Formula, Case, Method, Remark, "Log10 of the net rate per site in s⁻¹, ignoring competing reactions (150 °C)", "Log10 of the net rate per site in s⁻¹, ignoring competing reactions (250 °C)", "Log10 of the net rate per site in s⁻¹, ignoring competing reactions (350 °C)", "Log10 of the net rate per site in s⁻¹, ignoring competing reactions (450 °C)"
amorphous SiO2 film surface with an areal OH density of 4.1/nm², "reaction aniline → NHPh* + H* (by N-H scission, opening one of the surface's Si-O bonds), A = 1.45 nm², P = 10 Pa", transition-state theory on optB88-vdW//r2SCAN+rVV10, "r2SCAN+rVV10 missed its lab check on sticking probabilities; one patch of a glass that a learned potential made; the product can fall back, so it assumes a further step that takes 1 s; the slab has a lower form; with estimated vibrations", -9.8, -9.5, -10.3, -10.9